DFT results

Calculations on the reaction PH2* → PH* + H* (decomposition of an adsorbed fragment; the group's H moves to a surface Si atom that is two bonds from its site, and its P atom bonds to a surface Si atom that is two bonds from its site) at the two atoms of one dimer (Si-PH2 and Si-H) on otherwise bare Si(001)-(2×1) (2.36 nm² surface cell) with transition-state theory on RPBE//r²SCAN+rVV10 (remark: r2SCAN+rVV10 missed its lab check on barriers; a bare dimer is flat rather than buckled in some state; a spin crossing wasn't calculated) yield a decadic logarithm of the kinetic constant for passing over the barrier, k in s⁻¹, at 400 °C of 3.9, a decadic logarithm of the kinetic constant for passing over the barrier, k in s⁻¹, at 600 °C of 6.0, a decadic logarithm of the kinetic constant for passing over the barrier, k in s⁻¹, at 800 °C of 7.2 and a decadic logarithm of the kinetic constant for passing over the barrier, k in s⁻¹, at 1000 °C of 8.1.

With transition-state theory on r²SCAN+rVV10, we obtain for the etch step (*Ge)(*GeH)(*Si)Si(OH) + HF(g) + HF(g) → (*Ge)(*GeH)SiF(OH) + *SiH + HF(g) (HF breaking the Si-Si back bond, with a second HF as the proton's relay) on (100)-oriented Si₀.₅Ge₀.₅ with every surface dimer passivated as Si–OH and Ge–H, on alternate sides of the dimer row (reactant geometry at Si: r(Si–O) = 1.66, r(Si–Si) = 2.36, r(Si–Ge) = 2.40 and 2.47 Å, scissile bond 2.36 Å, A_cell = 1.22 nm²) (remark: this method missed its lab check on barriers; one random arrangement of the alloy) a log base 10 of the per-second reaction rate constant of the adsorbed species at 25 °C of -9.7, a log base 10 of the per-second reaction rate constant of the adsorbed species at 250 °C of -0.1 and a log base 10 of the per-second reaction rate constant of the adsorbed species at 600 °C of 5.1.

Calculations on the reaction O-H* + (O)2AlCl* → (O)3Al* + HCl (later ligand exchange; following O-H* + AlCl3 → O-AlCl2* + HCl and then O-H* + O-AlCl2* → (O)2AlCl* + HCl; the grafted Al is bonded to two O and one OH of the surface) on a-SiO₂ surface, OH coverage 4.1 nm⁻² (1.45 nm² surface cell) with transition-state theory on ωB97M-V//r²SCAN+rVV10 with a CCSD(T) cluster correction (remark: r2SCAN+rVV10 missed its lab check on barriers; one patch of a glass that a learned potential made; the products lie above the transition state) yield a decadic logarithm of the kinetic constant for passing over the barrier, k in s⁻¹, at 100 °C of 0.1, a decadic logarithm of the kinetic constant for passing over the barrier, k in s⁻¹, at 200 °C of 2.8, a decadic logarithm of the kinetic constant for passing over the barrier, k in s⁻¹, at 300 °C of 4.6 and a decadic logarithm of the kinetic constant for passing over the barrier, k in s⁻¹, at 400 °C of 5.9.